Simulation summary

[BEEF-vdW] Sr2TiO3F2(100) slab in P4/nmm, 7.5 Å thick film (remark: doubtful: it includes the strain energy of another functional's geometry): E_surf = 0.51 J m-2
[HSE06] MgZn2Te3 in C2221, (110) surface, 11.8 Å film: E_surf = 0.42 J m-2
[PBEsol] intermetallic Pd2Ni(001) slab in I4/mmm, 10.9 Å thick film: E_surf = 1.81 J m-2
[PBEsol] zirconium iridium silicide ZrIrSi in Pnma, (100) facet, 6.5 Å thick film: E_surf = 2.72 J m-2
[HSE06] K5AuI4 in I4/mmm, (110) surface, 13.9 Å film: E_surf = 0.09 J m-2
[PET-OMat-S (machine-learned potential)] intermetallic La2NiAu2(010) slab in C2/m, 6.0 Å thick film: E_surf = 0.92 J m-2
[PET-MAD-S 1.6 (machine-learned potential)] intermetallic ZrPd5In4(101) slab in P4/mmm, 6.5 Å thick film: E_surf = 1.37 J m-2
[r2SCAN] titanium niobium germanide TiNb2Ge2 in P4/mbm, (100) facet, 13.5 Å thick film: E_surf = 2.51 J m-2
[PBEsol] potassium tin hydride KSnH in Ama2, (100) facet, 7.0 Å thick film: E_surf = 0.32 J m-2
[BEEF-vdW] Cu2CdGeSSe3(010) slab in Cm, 4.0 Å thick film (remark: doubtful: it includes the strain energy of another functional's geometry): E_surf = 0.38 J m-2
[rev-vdW-DF2] intermetallic WRh(100) slab in Pmma, 8.8 Å thick film (remark: doubtful: it includes the strain energy of another functional's geometry): E_surf = 2.85 J m-2
[r2SCAN] intermetallic Ca2PtPd(110) slab in Fm-3m, 9.7 Å thick film: E_surf = 0.86 J m-2
[PBEsol] intermetallic TiVRhGa(110) slab in F-43m, 6.5 Å thick film: E_surf = 2.23 J m-2
[r2SCAN] Te(010) slab in P212121, 8.5 Å thick film: E_surf = 0.14 J m-2
[r2SCAN] potassium gold selenide KAuSe in Cmcm, (010) facet, 4.1 Å thick film: E_surf = 0.25 J m-2
[AM05] cobalt nickel silicide Co2NiSi3 in P-3m1, (11-20) facet, 7.8 Å thick film (remark: doubtful: it includes the strain energy of another functional's geometry): E_surf = 1.32 J m-2